crystal; space group; case; theory; remark; result
InAl₇N₈; Cm; Gd substitutional on Al (GdAl), alloy with ordered site occupancy, 2a crystallographic site with 4 adjacent nitrogen atoms, 1.91 Å away on average; DD-RSH-CAM; -; "minimum Gd–N interatomic distance in charge state +1 2.19 Å; gadolinium displacement from the lattice site in the +1 charge state 0.10 Å; minimum Gd–N interatomic distance in charge state 0 2.20 Å; gadolinium displacement from the lattice site in the 0 charge state 0.04 Å"
alpha-Si₃N₄; P31c; Gd substitutional on Si (GdSi), 6c Wyckoff site, 4 N neighbors, mean distance 1.74 Å; DD-RSH-CAM; this charge state isn't settled; "minimum Gd–N interatomic distance in charge state +3 2.26 Å; gadolinium displacement from the lattice site in the +3 charge state 2.21 Å; minimum Gd–N interatomic distance in charge state +1 2.22 Å; gadolinium displacement from the lattice site in the +1 charge state 2.01 Å; minimum Gd–N interatomic distance in charge state -1 2.11 Å; gadolinium displacement from the lattice site in the -1 charge state 0.20 Å"